First-principles data

Compound & Space group & Case & Method & E_f [eV/atom] \\
\hline
CdPbI4 & P2_1/c & - & r²SCAN+rVV10 & -0.69 \\
CdMgAs4 & P2_1/c & - & r2SCAN & -0.26 \\
Ru4Cr4La7SrO24 & P1 & - & r2SCAN & -2.73 \\
BiCs3O & Cm & - & r²SCAN+rVV10 & -1.00 \\
MgTlAs & P4/nmm & - & r2SCAN & -0.41 \\
fcc Al & - & - & r2SCAN & 0.00 \\
GaCrB & Cmcm & - & r2SCAN & -0.14 \\
Zr2RbN3 & P6_3/mmc & spin polarization neglected & r2SCAN & -1.50 \\